Computed values

In0.25Ga0.75P0.375Sb0.625/InAs0.5P0.5 on InP(001) was studied in HSE06 + SOC, where its hole barrier from the first layer into the second equals 0.573 eV and its calculated second layer's gap equals 0.834 eV.
Within HSE06 + SOC, MgSe/Al₀.₃₇₅In₀.₆₂₅As, coherently strained to (110)-oriented InP is found to have a hole barrier from the first layer into the second of -1.802 eV, a calculated first layer's gap of 3.533 eV and a calculated second layer's gap of 1.162 eV.
Within a dielectric-dependent hybrid + SOC, β-Ga₁.₂₅Al₀.₇₅O₃/β-Al₁.₂₅In₀.₅Ga₀.₂₅O₃, coherently strained to (010)-oriented β-Ga₂O₃ (remark: this method failed a lab check: barrier for holes) is found to have a hole barrier from the first layer into the second of 0.165 eV.
Within a dielectric-dependent hybrid + SOC, β-Al0.75Ga1.25O3/β-Ga2O3 on β-AlGaO3(010) (remark: this method failed a lab check: barrier for holes) is found to have a hole barrier from the first layer into the second of 0.010 eV.
β-AlGaO₃/β-Ga₁.₇₅Al₀.₂₅O₃, coherently strained to (2̄01)-oriented β-Ga₂O₃ was studied in a dielectric-dependent hybrid + SOC (remark: this method failed a lab check: barrier for holes), where its hole barrier from the first layer into the second equals -0.147 eV.
Within HSE06 + SOC, Ga₀.₈₁₂₅Al₀.₁₈₇₅N/GaN, coherently strained to (0001)-oriented Al₀.₀₆₂₅Ga₀.₉₃₇₅N (remark: this method failed a lab check: barrier for holes) is found to have a hole barrier from the first layer into the second of -0.147 eV.
β-Al₀.₅In₀.₂₅Ga₁.₂₅O₃/β-Ga₁.₅Al₀.₅O₃, coherently strained to (010)-oriented β-Al₁.₅In₀.₅O₃ was studied in a dielectric-dependent hybrid + SOC (remark: this method failed a lab check: barrier for holes), where its hole barrier from the first layer into the second equals 0.058 eV.
Within a dielectric-dependent hybrid + SOC, SrSn₀.₇₅Zr₀.₂₅O₃/LaScO₃, coherently strained to (001)-oriented LaScO₃ is found to have a hole barrier from the first layer into the second of -0.584 eV, a calculated first layer's gap of 5.356 eV and a calculated second layer's gap of 6.168 eV.
BaSnO3/YLuO3 on LaScO3(001) was studied in a dielectric-dependent hybrid + SOC, where its hole barrier from the first layer into the second equals -1.191 eV, its calculated first layer's gap equals 3.431 eV and its calculated second layer's gap equals 6.366 eV.
Within a dielectric-dependent hybrid + SOC, AgTaO₃/LaScO₃, coherently strained to (001)-oriented PrScO₃ is found to have a hole barrier from the first layer into the second of 0.697 eV, a calculated first layer's gap of 3.173 eV and a calculated second layer's gap of 6.182 eV.
Within a dielectric-dependent hybrid + SOC, β-Al₁.₅In₀.₂₅Ga₀.₂₅O₃/β-In₀.₅Al₁.₅O₃, coherently strained to (001)-oriented β-Ga₂O₃ (remark: this method failed a lab check: barrier for holes) is found to have a hole barrier from the first layer into the second of -0.057 eV.
Within a dielectric-dependent hybrid + SOC, CaHf0.5Ti0.5O3/YAl0.5Lu0.5O3 on SrTiO3(001) is found to have a hole barrier from the first layer into the second of -0.429 eV, a calculated first layer's gap of 4.915 eV and a calculated second layer's gap of 7.161 eV.
Within a dielectric-dependent hybrid + SOC, Sr₀.₅Pb₀.₅Hf₀.₂₅Sn₀.₇₅O₃/SrSn₀.₂₅Hf₀.₇₅O₃, coherently strained to (001)-oriented NdScO₃ is found to have a hole barrier from the first layer into the second of 1.117 eV, a calculated first layer's gap of 4.319 eV and a calculated second layer's gap of 6.802 eV.
Within HSE06 + SOC, In0.3125Ga0.6875As0.3125Sb0.6875/InAs0.9375Sb0.0625 on GaSb(001) is found to have a hole barrier from the first layer into the second of 0.406 eV and a calculated second layer's gap of 0.208 eV.
Within HSE06 + SOC, Al0.4375Ga0.5625Sb/Zn0.9375Mg0.0625S0.125Te0.875 on GaSb(110) is found to have a hole barrier from the first layer into the second of 0.756 eV, a calculated first layer's gap of 1.107 eV and a calculated second layer's gap of 1.801 eV.
Within HSE06 + SOC, ZnO/Zn₀.₆₈₇₅Mg₀.₃₁₂₅O, coherently strained to (0001)-oriented GaN (remark: this method failed a lab check: barrier for holes) is found to have a hole barrier from the first layer into the second of 0.265 eV.
KTa0.5Nb0.5O3/KTaO3 on KTaO3(001) was studied in a dielectric-dependent hybrid + SOC, where its hole barrier from the first layer into the second equals 0.106 eV, its calculated first layer's gap equals 3.299 eV and its calculated second layer's gap equals 3.775 eV.
Within a dielectric-dependent hybrid + SOC, β-Ga2O3/β-AlGaO3 on β-Al1.25In0.25Ga0.5O3(001) (remark: this method failed a lab check: barrier for holes) is found to have a hole barrier from the first layer into the second of 0.095 eV.
Within a dielectric-dependent hybrid + SOC, KNb₀.₂₅Ta₀.₇₅O₃/Bi₀.₅Y₀.₅ScO₃, coherently strained to (001)-oriented SrHf₀.₅Sn₀.₅O₃ is found to have a hole barrier from the first layer into the second of -0.522 eV, a calculated first layer's gap of 3.294 eV and a calculated second layer's gap of 4.106 eV.
Within HSE06 + SOC, AlAs0.6875Sb0.3125/MgSe on InP(110) is found to have a hole barrier from the first layer into the second of 2.016 eV, a calculated first layer's gap of 1.586 eV and a calculated second layer's gap of 3.533 eV.
Within HSE06 + SOC, GaAs/Ge0.9375Sn0.0625 on Ge(110) is found to have a hole barrier from the first layer into the second of -0.727 eV, a calculated first layer's gap of 1.306 eV and a calculated second layer's gap of 0.482 eV.
Within a dielectric-dependent hybrid + SOC, β-AlGaO3/β-Al0.75In0.25GaO3 on β-Ga2O3(010) (remark: this method failed a lab check: barrier for holes) is found to have a hole barrier from the first layer into the second of -0.026 eV.
PbHfO3/KNb0.5Ta0.5O3, coherently strained to (001)-oriented KNb0.5Ta0.5O3 was studied in a dielectric-dependent hybrid + SOC, where its hole barrier from the first layer into the second equals 0.813 eV, its calculated first layer's gap equals 3.052 eV and its calculated second layer's gap equals 3.288 eV.
Zn₀.₅₆₂₅Mg₀.₄₃₇₅S₀.₁₈₇₅Se₀.₈₁₂₅/GaAs₀.₁₈₇₅P₀.₇₅Sb₀.₀₆₂₅, coherently strained to (110)-oriented Ge was studied in HSE06 + SOC, where its hole barrier from the first layer into the second equals -1.224 eV, its calculated first layer's gap equals 2.894 eV and its calculated second layer's gap equals 1.594 eV.